DFT results

compound  space group  case  functional  remark  result
bare TiN(100)  -  surface Ti atom (bonded to 5 N, and to 2 C of the adsorbate; 0.3 Å above the adsorbate-free surface's top heavy atom) beside intact adsorbed tricarbonyl(2,3-dimethylbutadiene)ruthenium, coverage 0.86 per nm²  RPBE ΔSCF on r2SCAN+rVV10 geometries  its lab check passed, but had no case like this  Ti 2p3/2 binding energy shift relative to the substrate peak 0.12 eV
wurtzite BeO  P63mc  Si on Be's site  r2SCAN with HSE06 band edges  a further charge may be stable  most positive thermodynamically stable charge state 2 e; lowest value of q among the stable charge states -4 e
TiO2 (anatase, 8 f.u.) with Be on 1 of the Ti sites and 2 H in interstitial positions  -  space group P1, lowest-energy configuration sampled, fully relaxed at zero pressure, a ≤ b in the parent anatase frame, single domain, strain held fixed, 0 K  r2SCAN+rVV10 with PBEsol's Born charges and ε∞  this method missed its lab check  isotropic average of the static dielectric tensor 34.9; εs along a 36.3; static κ along the b axis 45.0; c-axis static κ 23.3
Si(OSiH3)2F–OSiH3 + H2O (aqueous Si–O cleavage assisted by NH3, SiO2 cluster model)  -  3 additional explicit water molecules, 1 M etchant, associative mechanism  LC-ωPBE-D3(BJ)/SMD//B3LYP-D4  this method missed its lab check  reactant-complex free energy at 25 °C, referenced to the free reactants 29.9 kJ/mol; free energy of TS1 (Si–O formation with H transfer) relative to the isolated reactants at 25 °C 59.7 kJ/mol; Gibbs free energy of the first intermediate (adduct) relative to the separated reactants at 25 °C 8.4 kJ/mol; second-intermediate free energy referenced to the free reactants (adduct, 25 °C) 55.1 kJ/mol; relative Gibbs energy of intermediate 3 (adduct, 25 °C, separated reactants = 0) 54.0 kJ/mol; relative free energy of the product complex (PC) at 25 °C, with the sum of the isolated reactants set to zero 10.4 kJ/mol
bare copper(111)  -  tricarbonyl(trimethylenemethane)ruthenium adsorbed on a full inhibitor layer of iodoethane (bound by EtI → C2H5* + I*; 2.7 per nm²), lateral cell area: 1.48 nm²  transition-state theory on optB88-vdW//r2SCAN+rVV10  not checked against measurements; with estimated vibrations  log10(k_des/s⁻¹) for molecular desorption at 150 °C 12.5
Ge  -  Sn_Ge–N_Ge, -1 charge state, lattice parameters fixed at experimental values  r2SCAN  -  average net Bader charge of 2 germanium atoms at a distance of 2.4 Å from the defect centre 0.52 e; Bader charge of one Ge atom 2.7 Å from the defect center -0.05 e; Bader charge of one Ge atom 3.2 Å from the defect center -0.10 e; average net Bader charge of 2 germanium atoms at a distance of 3.6 Å from the defect centre -0.09 e; average net Bader charge of 2 germanium atoms at a distance of 3.8 Å from the defect centre 0.00 e; average net Bader charge of 2 germanium atoms at a distance of 3.9 Å from the defect centre -0.01 e
Ir  Fm-3m  H–vacancy complex, H coordinated by 3 Ir  PBEsol on rescaled r2SCAN geometries  -  binding energy Eb between the vacancy and the H interstitial (zero-point vibrations omitted, positive if binding is favourable) 0.95 eV; trapping energy of interstitial hydrogen at the vacancy (positive if trapping is favourable, including r2SCAN zero-point energy) 0.86 eV
gas-phase reaction Si(CH3)3(N(CH3)2) + HOSiH2OSiH2OH → Si(CH3)3(OSiH2OSiH2OH) + HN(CH3)2  -  second reactant: a molecular model of a pair of neighbouring silanols; surface modeled: silica  r2SCAN-D4//ωB97X-D3(BJ)  not checked against measurements; a proton relay through the neighboring OH wasn't searched, and can be far lower; part of the path wasn't followed, so the barrier may be higher  singlet TS enthalpy relative to isolated reactants (T = 298 K) 17.6 kJ/mol
aqueous cleavage of the Si-Si bond of SiH2(OH)-SiH2CH3 (a cluster model of carbon-doped silicon) by HF  -  3 additional explicit water molecules, 1 M etchant, associative mechanism  r2SCAN-D4/SMD//B3LYP-D4  this method missed its lab check; the change with temperature is unreliable  per-bond log10 TST rate (rate in s⁻¹) for 1 M etchant at T = 80 °C -2.9
Ru(C2H4)F4 adsorbed on Al-terminated RuAl(100)  -  -  rev-vdW-DF2  -  adsorbate net charge from Bader charge analysis -2.52 e; change in work function due to adsorption of one adsorbate per 1.07 nm² 0.68 eV; maximum harmonic vibrational wavenumber of the adsorbate 3124 cm^-1
free-standing (001) slab of tetragonal (P42/nmc) HfO2 with 2 cation layers  -  indexed in a 3.6 × 3.6 × 5.2 Å basis, double-sided H2O adsorption, 2 per side per 25 Å² cell  PBEsol on r2SCAN+rVV10 geometries  the same calculation in r2SCAN+rVV10 missed its lab check; the film left that phase as it relaxed, and what it became depends on the search; the bare film was held to its symmetry  binding energy per adsorbed H2O relative to the pristine film (negative for favorable binding) -1.279 eV
AlMeCl2 adsorbed on α-quartz SiO2(0001) with 9.7 geminal silanols per nm²  -  0.70 intact molecules per nm²  rev-vdW-DF2//r2SCAN+rVV10  the same calculation in r2SCAN+rVV10 missed its lab check; counts from the monomer, though the vapour can be largely dimers  binding energy to the surface (negative if bound) -1.31 eV